DFT results

compound, space group, case, theory, result, experiment
tetragonal Li2BaGeSe4, "I-42m, #121", start: r²SCAN, GW (G0W0 from r2SCAN), theoretical bandgap 2.99 eV, band gap 2.4 eV (tetragonal)
LiSrPd, Immm, -, r²SCAN, mean atomic volume 24.9 Å³/atom, -
tetragonal NdNiRuSbAs, "P4/nmm, #129", -, r²SCAN, E_form -0.77 eV atom⁻¹, -
monoclinic Ba2ZnAsN, "P21/m, #11", -, a fit to the RPA's screening (on r2SCAN's bands), inverse screening length μ 1.21 Å⁻¹, -